Calculated properties

formula; system; functional; remark; thermochemical reaction threshold ΔE(0 K) [eV]
gas-phase dissociative ionization e⁻ + Ti(C5Me5)(OMe)3 → Ti(C5Me5)(OMe)2⁺ + OCH3 + 2 e⁻; -; ωB97M-V//ωB97X-D3(BJ); not checked against measurements; 9.53
Cr(CO)4⁻ + CO⁺ ion-pair channel of gas-phase Cr(CO)5 under electron impact; -; B2GP-PLYP-D3(BJ)//ωB97X-D3(BJ); "not checked against measurements; spin-contaminated"; 14.12
gas-phase dissociative ionization e⁻ + Ru(CO)2(PMe3) → Ru(CO)(PMe3)⁺ + CO + 2 e⁻; -; r²SCAN-D4//ωB97X-D3(BJ); not checked against measurements; 8.00
Cl-atom loss on electron ionization of gaseous BCl2(OH2) (products: BCl(OH2)⁺ + Cl + 2 e⁻); -; r²SCAN-D4//ωB97X-D3(BJ); not checked against measurements; 11.06
gas-phase DEA reaction SiF2(SH) + e⁻ → SiF(SH)⁻ + F; -; CCSD(T)//ωB97X-D3(BJ); not checked against measurements; 4.04
gas-phase dissociative electron attachment e⁻ + GeMe2(OMe) → GeMe(OMe) + CH3⁻; -; B2GP-PLYP-D3(BJ)//ωB97X-D3(BJ); not checked against measurements; 1.55
gas-phase dissociative ionization e⁻ + Bi(NMe2) → Bi⁺ + NMe2 + 2 e⁻; -; r²SCAN-D4//ωB97X-D3(BJ); "not checked against measurements; a ground state's spin is unsure; an atom's spin-orbit lowering may be too small"; 8.92
gas-phase ion-pair formation e⁻ + SiMe2(OEt) → SiMe(OEt)⁺ + CH3⁻ + e⁻; -; CCSD(T)//ωB97X-D3(BJ); not checked against measurements; 9.99
gas-phase dissociative ionization e⁻ + SiH2(py) → SiH(py) + H⁺ + 2 e⁻; py: pyridine; CCSD(T)//ωB97X-D3(BJ); not checked against measurements; 16.67
gas-phase dissociative electron attachment e⁻ + ZrF4(OMe2) → ZrF3(OMe2)⁻ + F; -; ωB97M-V//ωB97X-D3(BJ); not checked against measurements; 6.32
gas-phase dissociative ionization e⁻ + AsCl2(NHtBu) → AsCl2 + NHtBu⁺ (rearranged) + 2 e⁻; -; r²SCAN-D4//ωB97X-D3(BJ); not checked against measurements; 7.65
gas-phase electron-impact dissociative ionization SiS + e⁻ → Si⁺ + S + 2e⁻; -; PBE0-D3(BJ)//ωB97X-D3(BJ); not checked against measurements; 14.35
gas-phase dissociative electron attachment e⁻ + ZnMe(NHMe) → Zn(NHMe) + CH3⁻; -; r²SCAN-D4//ωB97X-D3(BJ); not checked against measurements; 3.14
the gas-phase dissociative ionization e⁻ + HfF3Cl → HfF2Cl⁺ + F + 2 e⁻; -; CCSD(T)//ωB97X-D3(BJ); not checked against measurements; 14.89
gas-phase dissociative electron attachment e⁻ + SiCpF2 → SiF2⁻ + Cp; -; r²SCAN-D4//ωB97X-D3(BJ); not checked against measurements; 0.70
Cl-atom loss on electron ionization of gaseous TiCl(NH2)2 (products: Ti(NH2)2⁺ + Cl + 2 e⁻); -; CCSD(T)//ωB97X-D3(BJ); not checked against measurements; 11.54
gas-phase ion-pair dissociation e⁻ + SbOCl → SbO⁺ + Cl⁻ + e⁻; -; ωB97M-V//ωB97X-D3(BJ); not checked against measurements; 7.94
gas-phase ion-pair formation e⁻ + Ti(OtBu)2 → Ti(OtBu)⁺ (rearranged) + OtBu⁻ + e⁻; -; r²SCAN-D4//ωB97X-D3(BJ); not checked against measurements; 9.31
ionizing collision of an electron with a free NbOBr2 molecule producing NbOBr + Br⁺ + 2e; -; ωB97M-V//ωB97X-D3(BJ); not checked against measurements; 15.76
gas-phase DEA reaction YI2 + e⁻ → YI⁻ + I; -; PBE0-D3(BJ)//ωB97X-D3(BJ); "not checked against measurements; includes a large, rough spin-orbit shift"; 2.80
the gas-phase ion-pair formation e⁻ + W(OH)2 → W(OH)⁺ + OH⁻ + e⁻; -; PBE0-D3(BJ)//ωB97X-D3(BJ); "not checked against measurements; a ground state's spin is unsure"; 10.87
gas-phase dissociative electron attachment e⁻ + SiMe3(NEt2) → SiMe3 + NEt2⁻; -; PBE0-D3(BJ)//ωB97X-D3(BJ); not checked against measurements; 3.22
the gas-phase dissociative electron attachment e⁻ + ZnEtF → ZnF⁻ + C2H5; -; B2GP-PLYP-D3(BJ)//ωB97X-D3(BJ); not checked against measurements; 1.04
gas-phase dissociative electron attachment e⁻ + ZnMe(nPr) → Zn(nPr) + CH3⁻; -; PBE0-D3(BJ)//ωB97X-D3(BJ); not checked against measurements; 3.04